- monoclinic CN₄O₂Rb (space group C2/c, No. 15): G0W0 from r²SCAN (with r²SCAN's spin-orbit coupling added) minimum vertical band gap from one-shot GW with spin-orbit coupling 4.21 eV, calculated ΔE_g (direct minus fundamental, SOC-corrected G0W0) 0.02 eV